Simulation summary

InGaAl2P4 (Pm); MACE-MPA-0 (machine-learned potential); formation enthalpy -0.45 eV per atom
trigonal AlNO<sub>4</sub> (P3<sub>2</sub>21); PBE; formation enthalpy -0.94 eV per atom
hexagonal HgTe<sub>3</sub>Zn<sub>2</sub> (P6<sub>3</sub>mc); PBEsol; formation enthalpy -0.29 eV per atom
hexagonal MoSe<sub>6</sub>Te<sub>2</sub>W<sub>3</sub> (P-6m2); optB88-vdW; formation enthalpy -0.39 eV per atom